DFT results

hydroxylated monoclinic ZrO2(-111), with 4.5 bridging OH per nm², reacted EtCOOH (split into C3H5O2 (on Zr) and H (on O)), coverage 0.75 per nm²; r2SCAN on r2SCAN+rVV10 geometries (remark: other products may be lower); vacuum level (VL) shift due to the adsorbate, referenced to the adsorbate-free surface: 0.01 eV
otherwise hydrogen-saturated 2×1 silicon (001) surface, band of the Ge-H stretch of GeH bonded to Ge and Si (one mode per cell) at the reacting site after the step GeH3* → GeH* + H2(g) (at the two atoms of one dimer (Ge-GeH3 and Ge-H)), 2.4 nm² cell; r2SCAN+rVV10 (remark: the product may have lower forms); d_avg of the bonds involved in the stretching mode: 1.603 angstrom; interatomic force constant along the bond axis, from the Cartesian Hessian: 11.6 eV/Å²
TiN(111), with a full layer of O in the places of the next N, and H on one O in three versus amorphous SiO2 with 4.1 OH per nm², initial uptake of HfCl4 after the inhibitor butylphosphonic acid (100 Pa; a layer with a one-molecule gap in each cell wherever it stays), precursor at 10 Pa; transition-state theory on r2SCAN+rVV10 (no better than guessing on published processes) (remark: this method missed its lab check on sticking probabilities; first steps on ideal surfaces, not a film's selectivity; one patch of a glass that a learned potential made; the slab has a lower form; this approach missed its lab check on selectivity; uptake on SiO2 may be too high; uptake on oxidised TiN is rough); lg of the uptake rate on surface-oxidised TiN relative to that on SiO₂, at 150 °C: 0.0; lg of the uptake rate on surface-oxidised TiN relative to that on SiO₂, at 250 °C: 0.0; lg of the uptake rate on surface-oxidised TiN relative to that on SiO₂, at 350 °C: 0.0
intermediate of the gas-phase ligand exchange Al(CH3CH(CH3)O)(CH3)2 + SiH2Cl2 → Al(CH3)2Cl + SiH2ClOCH(CH3)2, singlet, with both the old and the new bonds, off the path; ωB97X-D3(BJ); d(Si–O) for the bond formed by the reaction: 1.89 angstrom; Mayer bond order of the new Si–O bond made by the reaction: 0.58
C [Fd-3m, No. 227], C-site B impurity at the 30-degree Shockley partial dislocation, Burgers vector 1/6⟨112⟩, line along ⟨110⟩, glide plane (111), core structure: glide set, with its core atoms paired along the line, one defect per 10.1 Å of line; r²SCAN (remark: this method missed its lab check in Si); defect–dislocation interaction energy at defect charge q = -1, with attraction counted as positive: 0.54 eV
amorphous multicomponent oxide with In, Ga and Zn cations in a mole ratio of 3:1:2, O vacancy holding one H (charge 0; as H on metal; the missing O was bonded to 3 In; nearest metals In at 2.0 Å, In at 2.2 Å, In at 2.4 Å, Zn at 3.4 Å and Zn at 3.5 Å); r²SCAN (remark: not checked against measurements; a learned potential made the glass; it may ionize in a larger cell; this form is never the stable one in HSE06); standard deviation of the full EPR spectrum due to In, Ga and H hyperfine splittings: 707.9 mT; second-moment width √M_2 of the full In, Ga and H ESR hyperfine envelope omitting the nucleus with the largest share of M_2: 83.2 mT; fractional spin participation ratio in a supercell of approximately 170 atoms: 0.030
LiAu₃ [Pm-3m, No. 221], r2SCAN structure; LAK; average Fermi velocity: 11.3 ×10⁵ m/s
sinoite (Si₂N₂O), V_N, net spin 1 μB at charge 0 and 0 μB at charge -1; r²SCAN (remark: the same atoms are lower as another defect); mass-weighted displacement ΔQ between charge states 0 and -1: 2.03 amu^½ Å; maximum displacement of any atom between the q = 0 and q = -1 geometries: 0.23 angstrom
Σ5 (210)[001] symmetric tilt grain boundary in diamond-cubic Ge; r²SCAN (remark: not checked against measurements); excess energy of the grain boundary per unit area: 0.364 J/m²; BFV (boundary free volume per unit area): 0.04 angstrom
SiO₂ cluster model Si(OSiH₃)F₂-OSiH₃ at the first transition state of its NH₃-facilitated Si–O hydrolysis in water, 3 further explicit waters, etchant at 1 mol/L, associative path; at this point: Si-O forms and H transfer; ωB97M-V/SMD//B3LYP-D4; Si(central)–O(leaving) Wiberg index: 0.74; q_IAO(central Si): 2.02 e; IAO charge on the leaving O: -1.01 e; Si-O Wiberg bond order (forming bond): 0.20
gas-phase dissociative electron attachment e⁻ + Nb(NtBu)(OH) → Nb(NtBu) + OH⁻; PBE0-D3(BJ)//ωB97X-D3(BJ) (remark: not checked against measurements; a ground state's spin is unsure); thermodynamic threshold energy at 0 K: 3.06 eV
hydroxylated wurtzite ZnO(0001) (5.6 bridging OH/nm²) with 5.5 OH/nm² exchanged for F, removal of one surface atom as ZnF2(g), 1.08 nm² cell; HSE06//r2SCAN+rVV10 (remark: not checked against measurements; an upper bound; the polar slab has an unscreened field); minimum removal energy over the sites sampled, any ligands coming from the surface: 3.39 eV